Simulation summary

Sn2GeSi5 [P3m1], +1.6% biaxial strain in the (0001) plane, other dimensions held; PBEsol; energy relative to the unstrained structure 6.306 meV per atom; average in-plane stress (tensile positive) 2.616 GPa
GePtRu3Si3 [P4mm, tetragonal]; vdW-DF3-opt2; electronic density of states near the Fermi level (within about 0.2 eV) 0.410 states/eV per atom
CCu2Ni6 [Fm-3m, cubic]; HSE06; lowest optical phonon frequency at Γ (imaginary shown as negative) 127.1 cm⁻¹
Al6Ga3Hf2Zr [Fmmm, orthorhombic]; r2SCAN; longest Al bond length in the first coordination shell 2.988 angstrom
MnNiCu2 [I4/mmm], on the lattice of MnPtCu2; r2SCAN; mean NN distance 2.644 angstrom; Ni-site bond length averaged over the 12 nearest neighbours 2.655 angstrom
ordered AgGaSe0.5S0.5Te [C2, monoclinic]; PBEsol; B_0 40 GPa
BaSrTe2 [R-3m], +3% uniaxial strain along [11-20], other dimensions held; r2SCAN; static dielectric constant 11.7
AuMoTi [P4/nmm, tetragonal]; SevenNet-0 (machine-learned potential); formation energy per atom -0.42 eV/atom
CuNiSi2Y [I-4m2, tetragonal]; PBEsol; formation energy per atom -0.79 eV/atom
Se5Ti4 [I4/m, tetragonal]; HSE06; calculated band gap 0.00 eV
molybdenum monophosphide (MoP) [Cmcm, orthorhombic]; SevenNet-l3i5 (machine-learned potential); formation energy per atom -0.43 eV/atom
ordered Al0.5In0.5N [P-4m2, tetragonal], +3% strain along [100], no Poisson relaxation; PBEsol (remark: without LO-TO splitting); top zone-centre optical mode 605 cm⁻¹
AsAu5Mg [P4/mmm, tetragonal]; vdW-DF-C09 (remark: doubtful); electronic density of states near the Fermi level (within about 0.2 eV) 0.308 states/eV per atom
AlAuLiSc [F-43m, cubic]; r2SCAN; lowest optical phonon frequency at Γ (imaginary shown as negative) 173.0 cm⁻¹
Al2As3In2N [P3m1, trigonal], same cell size and shape as In2Al2NP3; TASK; calculated band gap 0.00 eV
LuTaO4 [C2/m]; SOGGA11; electron effective mass 1.04 m₀
CoK2O4Y [Pm, monoclinic]; r2SCAN; maximum zone-centre vibrational frequency of the computational cell 617.4 cm⁻¹; maximum local spin moment 2.897 μ_B
As2OTiZr [C2/m, monoclinic]; PBEsol (remark: without LO-TO splitting); top zone-centre optical mode 590 cm⁻¹
AlNaSe2 [C2/c, monoclinic], +0.8% biaxial strain parallel to (001); PET-OMat-S+D3(BJ) (machine-learned potential) (remark: doubtful: it relaxed to a cell whose proportions differ from the given one's by over 8%); volume per atom 23.4 Å³/atom
ordered AuAlS0.5Se1.5 [C2, monoclinic]; SOGGA11 (remark: doubtful: it relaxed to a cell whose proportions differ from the given one's by over 8%); calculated band gap 2.27 eV
Al4CuGa2La [P4/mmm, tetragonal]; HSE06 (remark: without LO-TO splitting); top zone-centre optical mode 370 cm⁻¹
Se4SnZr [C2/m, monoclinic]; r2SCAN+rVV10 (remark: doubtful); lowest optical phonon frequency at Γ (imaginary shown as negative) 34.56 cm⁻¹
BBaCu2P [I4mm, tetragonal], same cell size and shape as BaIr2BP; HSE06; electronic density of states near the Fermi level (within about 0.2 eV) 0.339 states/eV per atom
MoS4Te [P2/m, monoclinic]; r2SCAN (remark: doubtful: it includes the strain energy of another functional's geometry); formation energy per atom -0.30 eV/atom
AgHg2S2Se2Tl [Cm, monoclinic]; HSE06; calculated band gap 0.00 eV
rubidium hexachlorozirconate (Rb2ZrCl6) [R-3, rhombohedral], +3.6% biaxial strain parallel to (11-20); HSE06+D3(BJ) (remark: without LO-TO splitting); top zone-centre optical mode 333 cm⁻¹
BaCaPt2O6 [Amm2]; r2SCAN (remark: doubtful); electron effective mass 1.16 m₀
Co4Rh [I4/m, tetragonal]; PBEsol; formation energy per atom 0.06 eV/atom
Al2BaO7Sb2 [R32, rhombohedral], uniaxial [11-20] strain of +2.4%; r2SCAN; static dielectric constant 8.4
HgNiSi2Y [I-4m2, tetragonal]; optB86b-vdW; formation energy per atom -0.41 eV/atom
PPdY [F-43m, cubic]; r2SCAN; lowest optical phonon frequency at Γ (imaginary shown as negative) 166.9 cm⁻¹; average κ_L at room temperature 4.064 W/m-K; lattice thermal conductivity (κ_xx + κ_yy + κ_zz)/3 at room temperature with one isotope per element 4.084 W/m-K
GeO6SnTi [P312, trigonal]; HSE06; calculated band gap 4.17 eV